Calculated properties

Rb4PCl (P-6m2) | RPBE (remark: doubtful: it includes the strain energy of another functional's geometry) | ΔHf: -0.59 eV per atom